Calculated properties

Q: What does TASK give for AgCuIn2S4 [#82]?
A: The theoretical lowest direct band-gap energy E_dir is 0.995 eV.